Task: estimate the a learned potential result for orthorhombic ordered Cs0.6Li0.4F (Amm2, No. 38).
Answer: E(lowest other structure from search) − E(this crystal) after MLIP-only relaxation of both -142 meV/atom

Task: estimate the a learned potential result for triclinic Ag3Au5Se4 (P-1, No. 2).
Answer: E(lowest other structure from search) − E(this crystal) after MLIP-only relaxation of both -31 meV/atom